[r2SCAN] wurtzite ZnO, fluorine-vacancy pair (FO–VZn), net charge -1 e (remark: such values missed their lab check, which had only other elements): average change in zinc 2p binding energy from its perfect-crystal value for 3 atoms 2.5 Å from the defect center (initial-state approximation) = 0.03 eV, average change in zinc 2p binding energy from its perfect-crystal value for 3 atoms 3.4 Å from the defect center (initial-state approximation) = -0.65 eV, average change in zinc 2p binding energy from its perfect-crystal value for 2 atoms 3.9 Å from the defect center (initial-state approximation) = -0.68 eV, average change in zinc 2p binding energy from its perfect-crystal value for 2 atoms 4.2 Å from the defect center (initial-state approximation) = -0.69 eV